First-principles data

* rutile HfO2: r²SCAN crystallographic density Dx 9.27 g/cc, energy of cohesion 7.78 eV atom⁻¹; vs experiment: HfO2 (monoclinic, P21/c): cohesive energy 7.6959 eV per atom (0 K); HfO2 (phase not stated): density 10.108 g/cm³ (X-ray diffraction)